DFT results

crystal	space group	theory	remark	computed energy gap [eV]
TaRu2In	Fm-3m	HSE12s	doubtful	0.50